Calculated properties

- Ir3P3Pt5 (I41md), (0 0 1) facet: learned potential, on a structure that it relaxed and DFT didn't oxygen adsorption energy predicted by a machine-learning interatomic potential on a structure optimised by the potential rather than by DFT 0.42 eV
- AgPt3 (R-3m), (10-116) facet: learned potential, on a structure that it relaxed and DFT didn't oxygen adsorption energy predicted by a machine-learning interatomic potential on a structure optimised by the potential rather than by DFT 1.38 eV, ML-potential ΔE_ads(CO) on the ML-relaxed, not DFT-relaxed, structure -1.72 eV, machine-learning force field (MLFF) ΔE_ads(O) − ΔE_ads(CO) after MLFF relaxation with no DFT refinement 3.10 eV
- CoGaPt2 (I4/mmm), (1 1 2) facet, slab: large: learned potential, on a structure that it relaxed and DFT didn't oxygen adsorption energy predicted by a machine-learning interatomic potential on a structure optimised by the potential rather than by DFT 0.56 eV, ML-potential ΔE_ads(CO) on the ML-relaxed, not DFT-relaxed, structure -1.26 eV, machine-learning force field (MLFF) ΔE_ads(O) − ΔE_ads(CO) after MLFF relaxation with no DFT refinement 1.82 eV
- Pd2CuAg (R-3m), (10-14) surface: learned potential, on a structure that it relaxed and DFT didn't oxygen adsorption energy predicted by a machine-learning interatomic potential on a structure optimised by the potential rather than by DFT 1.52 eV, ML-potential ΔE_ads(OH) on the ML-relaxed, not DFT-relaxed, structure 0.44 eV, machine-learning force field (MLFF) ΔE_ads(O) − ΔE_ads(OH) after MLFF relaxation with no DFT refinement 1.08 eV
- MnRh4Ga3 (Fd-3m), (110) surface, slab: large: learned potential, on a structure that it relaxed and DFT didn't oxygen adsorption energy predicted by a machine-learning interatomic potential on a structure optimised by the potential rather than by DFT 0.40 eV
- GaIrO4 (Cmmm), (1 0 0) facet, slab: large: learned potential, on a structure that it relaxed and DFT didn't oxygen adsorption energy predicted by a machine-learning interatomic potential on a structure optimised by the potential rather than by DFT 3.70 eV
- As4Ba3In2 (C2/c), (1 0 0) facet: learned potential, on a structure that it relaxed and DFT didn't oxygen adsorption energy predicted by a machine-learning interatomic potential on a structure optimised by the potential rather than by DFT -0.02 eV, sulfur adsorption energy predicted by a machine-learning interatomic potential on a structure optimised by the potential rather than by DFT -1.15 eV, adsorption energy of O relative to that of S from a machine-learned potential, on a structure relaxed with that potential rather than DFT 1.13 eV
- GaPt3Tl2 (P6/mmm), (0001) facet: learned potential, on a structure that it relaxed and DFT didn't oxygen adsorption energy predicted by a machine-learning interatomic potential on a structure optimised by the potential rather than by DFT 2.03 eV, ML-potential ΔE_ads(OH) on the ML-relaxed, not DFT-relaxed, structure 0.38 eV, machine-learning force field (MLFF) ΔE_ads(O) − ΔE_ads(OH) after MLFF relaxation with no DFT refinement 1.65 eV
- KHf20Ta6C24Se4 (P2/m), (010) surface: learned potential, on a structure that it relaxed and DFT didn't oxygen adsorption energy predicted by a machine-learning interatomic potential on a structure optimised by the potential rather than by DFT -2.18 eV
- AsBiSc2 (P4/nmm), (0 0 1) facet, slab: large: learned potential, on a structure that it relaxed and DFT didn't oxygen adsorption energy predicted by a machine-learning interatomic potential on a structure optimised by the potential rather than by DFT -0.04 eV
- TiV4WAg2 (P4/nmm), (001) surface, slab: large: learned potential, on a structure that it relaxed and DFT didn't oxygen adsorption energy predicted by a machine-learning interatomic potential on a structure optimised by the potential rather than by DFT 0.35 eV
- Bi2NiTi4 (I4/mcm), (1 1 0) facet, slab: large: learned potential, on a structure that it relaxed and DFT didn't oxygen adsorption energy predicted by a machine-learning interatomic potential on a structure optimised by the potential rather than by DFT -2.88 eV